Co1 Cu2 S8 Ti3 (space group R-3m), As dopant on a S site (next to 1 Cu and 3 Ti), 1/16 substitution by MACE-MPA-0 (machine-learned potential) => substitution energy 1.59 eV
Ag3 N1 O3 Se1 (space group R3c), Br dopant on a Se site, 1/4 substitution by DFT-PBEsol => substitution energy 4.18 eV
cinnabar CdTe (space group P3121), Ca substituting for Cd, 1 in 12 by DFT (LDA) (remark: doubtful: it includes the strain energy of another functional's geometry) => substitution energy -2.24 eV
Cu1 Ga1 Hg2 S4 (space group I-4), Al dopant on a Hg site (site 1 of 2), 1/8 substitution by PET-MAD-S 1.6 (machine-learned potential) => substitution energy -1.81 eV
B1 C1 Na1 (space group P6_3/mmc), Ge dopant on a B site, 1/18 substitution by rev-vdW-DF2 (remark: doubtful: it includes the strain energy of another functional's geometry) => substitution energy 3.36 eV
Cr2 V3 (space group I4/mmm), Cu dopant on a Cr site, 1/10 substitution by DFT-HSE06 (remark: doubtful: it includes the strain energy of another functional's geometry) => substitution energy -0.92 eV
MnFePt2Ni4 (space group C2/m), Zn substituting for Fe, 1 in 4 by DFT-PBEsol (remark: doubtful: it relaxed to a cell whose proportions differ from the given one's by over 8%) => substitution energy -0.84 eV
β-barium orthotitanate, Sr dopant on a Ba site (6-fold site), 1/8 substitution by optB88-vdW (remark: doubtful: it includes the strain energy of another functional's geometry) => substitution energy 0.09 eV
In1 S1 Se1 Zr1 (space group R3m), Nb dopant on a Zr site, 1/7 substitution by rev-vdW-DF2 (remark: doubtful: it includes the strain energy of another functional's geometry) => substitution energy 1.67 eV
Au4 Cu4 Ge1 (space group I4/mmm), Ga dopant on an Au site, 1/12 substitution by optB88-vdW (remark: doubtful: it includes the strain energy of another functional's geometry) => substitution energy -0.21 eV
Al7 Ba3 Mg2 (space group R-3m), Si dopant on an Al site (6-fold site), 1/28 substitution by PET-MAD-S 1.6 (machine-learned potential) => substitution energy 0.12 eV
Cd1 Hg2 S8 Zn5 (space group P3m1), Cl dopant on a S site (site 5 of 8), 1/24 substitution by r2SCAN+D3(BJ)-ATM => substitution energy 1.03 eV
Bi2 Ni4 Sb2 Zr3 (space group Fmm2), Nb dopant on a Zr site (site 2 of 2), 1/9 substitution by DFT-HSE06 (remark: doubtful: it includes the strain energy of another functional's geometry) => substitution energy 1.79 eV
As4 Cu1 Ge3 (space group Pmn2_1), P dopant on an As site (site 1 of 3), 1/16 substitution by DFT-HSE06 => substitution energy -0.08 eV
Cu5 Pd1 Y6 (space group Cmmm), Mn dopant on a Cu site (site 2 of 3), 1/15 substitution by PET-OMat-S (machine-learned potential) => substitution energy 0.99 eV
Ti2RhCuAl8 (space group P4/mmm), Hg substituting for Al (next to 5 Al, 2 Rh and 2 Ti), 1 in 16 by r2SCAN+SOC (remark: doubtful: it includes the strain energy of another functional's geometry) => substitution energy 0.42 eV
pyrochlore scandium disilicate (space group Fd-3m), La dopant on a Sc site, 1/8 substitution by PET-OMat-S (machine-learned potential) => substitution energy 1.24 eV
Al2 Ni1 Sr1 (space group Cmcm), Si dopant on an Al site, 1/16 substitution by rev-vdW-DF2 (remark: doubtful: it includes the strain energy of another functional's geometry) => substitution energy -0.18 eV
Al2 As3 In4 P3 (space group P3m1), Pb dopant on an Al site (site 1 of 2), 1/8 substitution by DFT-HSE06 (remark: doubtful: it includes the strain energy of another functional's geometry) => substitution energy 2.00 eV
Ag1 Bi1 Cu4 (space group F-43m), Pt dopant on an Ag site, 1/4 substitution by DFT-HSE06 (remark: doubtful) => substitution energy -0.27 eV
zinc-blende cadmium sulphide (space group F-43m), Cr dopant on a Cd site, 1/16 substitution by DFT-HSE06 (remark: doubtful: it includes the strain energy of another functional's geometry) => substitution energy 0.56 eV
Ga3 Pt4 Sn1 Sr2 (space group P-4m2), Ge dopant on a Sn site, 1/4 substitution by DFT-r2SCAN => substitution energy -0.05 eV
Li4 Pt3 Si1 (space group R32), Bi dopant on a Si site, 1/4 substitution by DFT-r2SCAN (remark: doubtful: two programs disagree under PBEsol) => substitution energy 2.67 eV
Fe3 Mn13 (space group Amm2), Ni dopant on a Fe site (next to 2 Fe and 10 Mn), 1/6 substitution by DFT-PBEsol (remark: doubtful: the cells may be in different spin or electronic states, so their differences needn't come from the stated change) => substitution energy -0.01 eV
Au3 Ge4 La2 Pd1 (space group P4mm), Ag dopant on an Au site (5-fold site), 1/12 substitution by DFT-r2SCAN => substitution energy 0.76 eV
chalcopyrite copper indium diselenide (space group I-42d), Na dopant on an In site, 1/8 substitution by DFT-r2SCAN => substitution energy 0.27 eV
Ge1 Hf2 (space group P-62m), Zr dopant on a Hf site (11-fold site), 1/18 substitution by DFT-HSE06 => substitution energy -0.30 eV
O7 P2 V1 (space group P2_1), Nb dopant on a vanadium site, 1/4 substitution by AM05 (remark: doubtful: it includes the strain energy of another functional's geometry) => substitution energy -1.60 eV
Pd3In7 (space group Im-3m), Na substituting for In (7-fold site), 1 in 28 by SOGGA (remark: doubtful: it includes the strain energy of another functional's geometry) => substitution energy 0.88 eV
Ag5 Cu4 (space group C2/m), Ni dopant on an Ag site (site 2 of 3), 1/20 substitution by r2SCAN+rVV10 (remark: doubtful: it includes the strain energy of another functional's geometry) => substitution energy 0.56 eV
kesterite-type CZTSe, Pt dopant on a Sn site, 1/5 substitution by MS1 (remark: doubtful: it includes the strain energy of another functional's geometry) => substitution energy 1.72 eV
BaGe2 (space group Pnma), Bi substituting for Ge (site 1 of 3), 1 in 32 by SG4 (remark: doubtful: it includes the strain energy of another functional's geometry) => substitution energy 0.41 eV